First-principles data

According to rev-vdW-DF2, the reaction Cu(dmap)2* → Cu(CH3N(CH3)CH2C(CH3)O)(dmap)* + H* on Al-terminated θ-CuAl2(001) precovered with 15.9 Al per nm² (1.83 nm² cell, dmap: 1-dimethylamino-2-propoxide) (remark: this method missed its lab check on clean surfaces' barriers; an adsorbed state may be short-lived) has an activation energy (E_a) relative to the adsorbed reactant state of 1.49 eV.
According to optB88-vdW//rev-vdW-DF2, the reaction AlH2(iPr-amd)* → AlH(iPr-amd)* + H* on Al/Ni-terminated NiAl(110) (iPr-amd: N,N'-diisopropylacetamidinate) (remark: the same calculation in rev-vdW-DF2 missed its lab check) has an activation energy (E_a) relative to the adsorbed reactant state of 0.07 eV and a TS energy vs. gas-phase reactant of -2.18 eV.
According to optB88-vdW//rev-vdW-DF2, P(CH3)2* dissociation into PCH3* and CH3* on Cu(111) (remark: the same calculation in rev-vdW-DF2 missed its lab check) has an activation energy (E_a) relative to the adsorbed reactant state of 1.32 eV.
According to r2SCAN+rVV10//rev-vdW-DF2, the reaction Ru(cymene)(chd)* → Ru(cyclo[C(C(CH3)2)CHCHC(CH3)CHCH])(chd)* + H* on Ru(0001) precovered with 10.1 H per nm² (1.59 nm² cell, chd: 1,3-cyclohexadiene, cymene: p-cymene) (remark: the same calculation in rev-vdW-DF2 missed its lab check on clean surfaces' barriers; the search may have missed a lower arrangement of the layer) has an activation energy (E_a) relative to the adsorbed reactant state of 0.32 eV and an E_TS(covered) − E_TS(clean), both relative to the gas phase of 0.52 eV.
According to r2SCAN+rVV10//rev-vdW-DF2, the reaction Ta((CH3)3CNH)(NH)* → Ta((CH3)3CNH)N* + H* on N-terminated ε-TaN(10-11) (remark: the same calculation in rev-vdW-DF2 missed its lab check) has an activation energy (E_a) relative to the adsorbed reactant state of 0.77 eV.
At the optB88-vdW//rev-vdW-DF2 level, the surface reaction CH3C(N)NH_ads → CH3C(N)N_ads + H_ads on CoAl(110), Al/Co termination (remark: the same calculation in rev-vdW-DF2 missed its lab check) shows an activation energy (E_a) relative to the adsorbed reactant state of 0.96 eV.
According to r2SCAN+rVV10//rev-vdW-DF2, the reaction Ti(CH3CH(CH2)CH3)Cl3* → Ti(CH3C(CH2)CH3)Cl3* + H* on Al-terminated Al3Ti(110) (remark: the same calculation in rev-vdW-DF2 missed its lab check; may include the slab's own magnetism; further bonds break past the saddle) has an activation energy (E_a) relative to the adsorbed reactant state of 0.68 eV.
According to RPBE//rev-vdW-DF2, splitting of chemisorbed HCHO into adsorbed CH2 and an oxygen adatom on Si-terminated WSi2(112) with the tetragonal structure (remark: the surface itself rearranges) has an activation energy (E_a) relative to the adsorbed reactant state of 0.91 eV and a TS energy vs. gas-phase reactant of -0.36 eV.
At the optB88-vdW//rev-vdW-DF2 level, the reaction Mo((CH3)3CN)2(N(CH3)2)* → Mo((CH3)3CN)(N(CH3)2)* + (CH3)3CN* on Si-terminated Mo3Si(110) (remark: the same calculation in rev-vdW-DF2 missed its lab check) shows an activation energy (E_a) relative to the adsorbed reactant state of 0.83 eV.
At the optB88-vdW//rev-vdW-DF2 level, SiH2N(C(CH3)(NCH3))(CH3)(a) fragmentation to SiHN(C(CH3)(NCH3))(CH3)(a) + H(a) on (111)-oriented CoSi2 with a terminating layer of Si (remark: the same calculation in rev-vdW-DF2 missed its lab check) shows an activation energy (E_a) relative to the adsorbed reactant state of 0.73 eV.
At the RPBE//rev-vdW-DF2 level, the reaction Ti(CH2)* → Ti* + CH2* on Al-terminated γ-TiAl(110) (remark: the saddle has no imaginary mode on a rigid slab; the barrier may be too low, as DFT didn't follow the whole path) shows an activation energy (E_a) relative to the adsorbed reactant state of 0.92 eV.
According to r2SCAN+rVV10//rev-vdW-DF2, the reaction cyclo[CH2CH2CH2CH2CH2CH]* → cyclo[CH2CH2CH2CH2CHCH]* + H* on Si-terminated hexagonal MoSi2(10-11) (remark: the same calculation in rev-vdW-DF2 missed its lab check) has an activation energy (E_a) relative to the adsorbed reactant state of 1.48 eV.
At the r2SCAN+rVV10//rev-vdW-DF2 level, the carbon-depositing step CNH2* → NH2* + C* on mixed nitrogen/titanium-terminated TiN(100) (remark: the same calculation in rev-vdW-DF2 missed its lab check) shows an activation energy (E_a) relative to the adsorbed reactant state of 0.59 eV.
According to optB88-vdW//rev-vdW-DF2, CHCCHC* dissociation into CCHC* and CH* on Ir(111) (remark: the same calculation in rev-vdW-DF2 missed its lab check; a much lower path may exist) has an activation energy (E_a) relative to the adsorbed reactant state of 1.29 eV.
According to optB88-vdW//rev-vdW-DF2, the reaction MoH2Cp2* → MoHCp2* + H* on Mo(110) precovered with 1.1 (Cp) per nm² (surface cell area 1.75 nm²) (remark: the same calculation in rev-vdW-DF2 missed its lab check on clean surfaces' barriers; it may split as it lands; the barrier may be far too high, as the path may not begin at the reactant's lowest pose; only an estimate, as no saddle converged) has an activation energy (E_a) relative to the adsorbed reactant state of 0.34 eV.
At the r2SCAN+rVV10//rev-vdW-DF2 level, the reaction cyclo[CH(O)CH2CH2CHCHCH]* → cyclo[CH(O)CH2CHCHCHCH]* + H* on Rh(111) (remark: the same calculation in rev-vdW-DF2 missed its lab check; the slab's lower magnetic state isn't used) shows an activation energy (E_a) relative to the adsorbed reactant state of 0.47 eV.